Q: What does PBE give for Ag1 Au2 Cu2 Pd1 Sn2 (Pm)?
A: The mean distance from Pd to its 12 nearest neighbours is 2.917 Å and the mean distance from Au to its 12 nearest neighbours is 2.918 Å.

Task: estimate the PBEsol result for Co2Pd3PtNi2 (Amm2).
Answer: mean distance from Pd to its 12 nearest neighbours 2.622 Å